First-principles data

gaseous Fe(dmbd)(CO)3⁺, doublet, cation of: tricarbonyl(2,3-dimethylbutadiene)iron
functional: PBE0-D3(BJ)//ωB97X-D3(BJ)
relative electronic energy of the quartet state (doublet = 0): 0.64 eV

gaseous Co(SiH3)(CO)⁺, doublet, rearranged, cation of: carbonyl(silyl)cobalt
functional: PBE0-D3(BJ)//ωB97X-D3(BJ)
relative electronic energy of the quartet state (doublet = 0): 0.27 eV